DFT results

Task: estimate the LAK ΔSCF on r2SCAN geometries result for an O atom (of a hydroxyl; neighbours Ga at 2.02 Å (which has 5 O), Zn at 2.02 Å (5 O), Ga at 2.08 Å (5 O); H at 0.970 Å; 0.97 Å from the defect) at interstitial H (charge +1; as a hydroxyl; nearest metals Ga at 2.4 Å, Ga at 2.7 Å, Zn at 2.7 Å, Ga at 2.8 Å and Ga at 3.2 Å) in am-InGaZnO4 (remark: a learned potential made the glass; includes a lasting rearrangement of the glass; without the cell's charged background, about 0.2 eV higher per unit of positive charge).
Answer: core-level O 1s binding-energy shift (relative to its element's mean in the defect-free film) 2.09 eV